Simulation summary

Formula, Space group, System, Functional, Result
BaSrRuSnO6, I-4, -, DFT-LDA, density of states within about 0.4 eV of the Fermi level 0.401 states/eV per atom; spin polarisation near the Fermi level -65.05 %; largest spin moment on one atom 1.013 μB
TiPt2Se6, P-3m1, "neutral Se vacancy (site 1 of 3), 36-atom cell", rev-vdW-DF2, density of states within about 0.4 eV of the Fermi level 0.336 states/eV per atom